Ag₆SeSCl₂ (No. 1) / r2SCAN / hull distance 20 meV per atom / cohesive energy 2.85 eV per atom / mass per unit volume 6.39 g cm⁻³
CuP2O6 (C2/c) / r2SCAN / C11 51.7 GPa / C12 34.3 GPa / C13 38.6 GPa / C22 169 GPa / C23 57.8 GPa / C33 114 GPa
ScCaF₅ (No. 15) / HSE06 / theoretical min. direct gap 8.96 eV / theoretical SOC-corrected band gap 8.96 eV
ThIr2Si2 (P4/nmm) / r2SCAN / Ir–Si nearest-neighbor distance 2.42 Å / Th–Ir nearest-neighbor distance 3.18 Å
Ir₆NiCr₅ (No. 71) / r2SCAN / DOS at the Fermi level (SOC included) 0.83 per eV per atom / cohesive energy per atom with spin-orbit coupling (SOC) 5.25 eV per atom
Ga₂In₂Ag₅ (No. 12) / r2SCAN / Ga quadrupolar coupling constant CQ (absolute value) 28.3 MHz / highest NQR transition frequency for Ga 14.7 MHz
suanite (Mg₂B₂O₅) / r2SCAN shifted to the HSE06 gap / absorption threshold for vertical transitions at α = 1 μm⁻¹ 7.41 eV / theoretical optical absorption onset relative to Eg 0.20 eV / absorption threshold for vertical transitions at α = 10 μm⁻¹ 8.78 eV / direct optical absorption coefficient α at λ = 589 nm 0.00 per μm / photovoltaic efficiency limit of a 0.5 μm film from direct optical transitions 0.0 %
C₇H₈N₂O₃S (No. 2) / r2SCAN+rVV10 / shear modulus 9.3 GPa / E 23.8 GPa / Poisson's ratio (μ) 0.28 / mass per unit volume 1.69 g cm⁻³ / bulk modulus B 13.9 GPa / universal anisotropic index 5.3